Q: What does DFT (LDA) give for a (010) slab of Al3 As1 P1 Sb1 (Cm) (thickness t = 6.1 Å)?
A: The E$_{vac}$ − E$_{CBM}$ is 5.30 eV.

Q: What does DFT (LDA) give for a (100) slab of Mo1 N2 W1 (Imm2) (thickness t = 8.6 Å) (remark: doubtful: it includes the strain energy of another functional's geometry)?
A: The E$_{surf}$ is 2.54 J/m2.

Task: estimate the PET-MAD-S 1.6 (machine-learned potential) result for P incorporated on the Si sublattice (site 4 of 4) in Ge1 Si7 (P-4m2) (doped at 1 in 28, biaxially strained by -3% in the (001) plane).
Answer: substitutional energy -0.07 eV

Task: estimate the DFT-r2SCAN result for As incorporated on the Te sublattice (next to 2 Mo and 1 Re) in Mo1 Re1 S2 Te2 (Imm2) (12.5% As-doped).
Answer: density of states within about 0.4 eV of the Fermi energy 0.340 states/eV per atom